Ag substituting for In in Pt8In2P [Cmmm] (1 in 6) was studied in PBEsol, where its substitutional energy equals 1.91 eV.
The neutral scandium vacancy (V_{Sc}) in full-Heusler ScPd2Pb (cell size N_atoms = 32) was studied in PBEsol, where its density of states N(E) averaged over approximately E_F ± 0.4 eV equals 0.514 states/eV per atom.
An antimony atom occupying a beryllium lattice site (Sb_{Be}) in wurtzite BeO (substitution level 1/24) was studied in PBEsol+SOC, where its total spin moment per cell equals 0.978 μ_B, its largest on-site spin moment equals 0.277 μ_B and its largest absolute orbital contribution to an atom's magnetic moment equals 0.235 μ_B.
Within r²SCAN, an aluminum atom occupying an indium lattice site (Al_{In}) in hexagonal Zr2InN [P6_3/mmc, #194] (substitution level 1/8) is found to have a substitutional energy of 0.16 eV.
Within PBEsol, neutral interstitial arsenic (As_{i}) in orthorhombic SrAs [Immm, #71] (Sr-rich environment, 32 atoms per supercell) is found to have a formation enthalpy of 1.83 eV.
Within PBEsol, Ni2AuIn [P6mm] is found to have a bulk modulus B of 129 GPa.
orthorhombic LiO2 [Pbca, #61] was studied in MACE-MPA-0 (machine-learned potential) (remark: doubtful: it relaxed to a cell whose proportions differ from the given one's by over 8%), where its formation enthalpy equals -1.04 eV per atom.
Within r²SCAN, the (110) surface of Cr4Al [I4/m] (13.6 Å film) (remark: doubtful: it includes the strain energy of another functional's geometry) is found to have a surface formation energy of 3.69 J/m2.